Simulation summary

## InAlBN3 (space group P3m1)
AM05 results
theoretical lowest direct bandgap: 1.075 eV